HgSe (space group Pnma), free-standing 2D crystal, N = 3 layers by rVV10 -> electron effective mass 0.10 m_e
Ag₂CaZn₂ (space group I4/mmm) by vdW-DF3-opt1 (remark: doubtful: it includes the strain energy of another functional's geometry) -> formation energy -0.21 eV/atom
Co3PtPd2 (space group C2/m), (100) surface, 10.9 Å film by r²SCAN+rVV10 -> work function 4.67 eV
CuS₂Sb (space group P1̄), neutral S vacancy (V_{S}) (3-fold site), supercell size: 32 atoms, reference: pure elements by PET-MAD-S 1.6 (machine-learned potential) -> formation energy 2.22 eV
IrV₁₁ (space group Immm), (001) face, 12.5 Å thick layer by SevenNet-0 (machine-learned potential) -> surface energy 2.55 J/m2
4H-NbSe₂, P dopant on a Se site (P_{Se}) (site 1 of 4), 1 out of 24 by DFT-LDA (remark: doubtful: it includes the strain energy of another functional's geometry) -> substitution energy 1.34 eV
GaIr₂SiY (space group P4/nmm), (100) face, 6.1 Å thick layer by DFT (r2SCAN) -> mean distance to the nearest neighbour 2.505 Å, distance between the film's outermost nuclei 4.343 Å, shortest distance between two atoms 2.333 Å
CaMg₂Pt (space group Pnma), In dopant on a Mg site (In_{Mg}), 1 out of 16 by r²SCAN+SOC -> density of states within about 0.4 eV of the Fermi level 0.445 states/eV per atom
Ni₅Pd₂Pt₂ (space group C2/m), (100) face, 15.6 Å thick layer by HISS (remark: doubtful: it includes the strain energy of another functional's geometry) -> surface energy 1.44 J/m2
NbRh (space group P4/mmm), Re dopant on a Nb site (Re_{Nb}), 1 out of 16 by MACE-MPA-0 (machine-learned potential) -> substitution energy 0.32 eV
CuGaO₆Si₂ (space group R3), neutral antisite Cu on the Ga sublattice (Cu_{Ga}), 40-atom supercell by DD-PBE0 (remark: doubtful: the k-mesh, or the interpolation on it, may be too coarse) -> computed gap between filled and empty levels 0.652 eV
Al₇As₄P₃ (space group R3m), neutral P vacancy (V_{P}) (site 1 of 3), supercell size: 56 atoms, reference: pure elements by r²SCAN+rVV10 (remark: doubtful: it includes the strain energy of another functional's geometry) -> formation energy 4.47 eV
FeIr₂Zn (space group P4/mmm) by DFT (PBEsol) -> lattice constant a 2.714 Å, lattice constant c 7.113 Å
AlGaNP (space group Cm), neutral N vacancy (V_{N}) (site 1 of 3), supercell size: 36 atoms, reference: pure elements by DFT (PBEsol) -> formation energy 3.45 eV
RhS₃Sb, Sn dopant on a Rh site (Sn_{Rh}) in a sheet, 1 out of 8 by optPBE-vdW (remark: doubtful) -> work function 5.19 eV
La2Co4Ge3As (space group P4mm) by DFT (r2SCAN) -> density of states within about 0.4 eV of the Fermi level 0.638 states/eV per atom, spin polarisation near the Fermi level -1.70 %, largest spin moment on one atom 1.028 μB
Al4CN2S (space group I-42m) by DFT (r2SCAN) -> lattice constant a 4.683 Å, lattice constant c 9.178 Å, density 2.970 g/cm³, mean distance to the nearest neighbour 1.973 Å, mean distance from C to its 4 nearest neighbours 1.922 Å
BaScSi (space group P4/nmm), (100) surface, 7.2 Å film by WC (remark: doubtful: it includes the strain energy of another functional's geometry) -> surface energy 0.95 J/m2
Al₂C (space group P3̄m1), Pb dopant on an Al site (Pb_{Al}), 1 out of 18 by DFT (r2SCAN) -> lattice constant a 3.104 Å, lattice constant c 4.554 Å, mean distance from the doped site to its 3 nearest neighbours 2.337 Å, change in volume per atom 3.402 %
I₆RbScTl₂ (space group R3), neutral I vacancy (V_{I}) (site 2 of 2), 30-atom supercell by DFT (PBEsol) -> net spin moment of the cell 1 μB, largest spin moment on one atom 0.398 μB
AsAu₂O₈P (space group C2) by DFT (PBEsol) -> electron effective mass 2.50 m_e
2H-AgAlO₂, Nb dopant on an Al site (Nb_{Al}), 1 out of 8 by DFT (r2SCAN) -> lattice constant a 2.910 Å, lattice constant c 12.58 Å, mean distance from the doped site to its 6 nearest neighbours 2.073 Å, change in volume per atom 4.765 %
CoNb₂Si₂ (space group C2/m), Al dopant on a Co site (Al_{Co}), 1 out of 6 by DFT (r2SCAN) -> lattice constant a 9.702 Å, lattice constant b 3.674 Å, lattice constant c 9.105 Å, mean distance from the doped site to its 4 nearest neighbours 2.396 Å, change in volume per atom 1.244 %
Mg₃N₂ (space group R3̄c), (112̄0) face, 8.1 Å thick layer by DFT (r2SCAN) -> surface energy 1.68 J/m2
Cd₅SSe₂Te₂ (space group Imm2) by SevenNet-l3i5+D3(BJ) (machine-learned potential) -> formation energy -0.49 eV/atom
CoSiZr (space group P4/nmm) by hybrid DFT (HSE06) -> computed band gap 0.00 eV
F₆NbZn (space group P312), neutral Nb self-interstitial (Nbᵢ), supercell size: 24 atoms, reference: pure elements by TM (remark: doubtful: it includes the strain energy of another functional's geometry) -> formation energy 0.59 eV
AuMg₆Pt₅ (space group P2/m), neutral N at an interstitial site (Nᵢ), supercell size: 24 atoms, reference: pure elements by hybrid DFT (HSE06) (remark: doubtful: it includes the strain energy of another functional's geometry) -> formation energy 1.94 eV
SrPt2ZnGe, (100) film, about 9 Å thick (on the ordered crystal's own axes) by DFT (PBEsol) -> work function 3.83 eV
CoFeTa₄ (space group I422), (100) face, 12.1 Å thick layer by DFT (PBEsol) -> surface energy 3.20 J/m2
P₅Ti₄ (space group I4/m) by hybrid DFT (HSE06) -> computed band gap 0.00 eV
Ag2GeSbS4 (space group Pmn21), Se substituting for S (site 2 of 3), 1 in 16 by r²SCAN+SOC (remark: doubtful: the cells may differ in a second way, such as a distortion that only some of them made, so their differences needn't come from the stated change) -> density of states within about 0.4 eV of the Fermi level 0.123 states/eV per atom